Computed values

crystal & space group & case & method & remark & result \\
\hline
ordered Mg$_{0.5}$Zn$_{0.25}$Cd$_{0.25}$Se & No. 82 & - & r²SCAN+D3(BJ) & - & hole conductivity effective mass (directional harmonic mean) 0.429 m_0 \\
ordered Cs$_{0.5}$Li$_{0.5}$I & No. 129 & uniaxially strained by -1.5% along [001] & DFT (r2SCAN) & without LO-TO splitting & highest Γ-point phonon frequency 330 1/cm \\